DFT results

We ran PET-MAD-S 1.6 (machine-learned potential) on monoclinic ordered CdAl1.5Ga0.5Se4 (space group C2) and found that its formation energy from the elements is -0.9 eV atom⁻¹.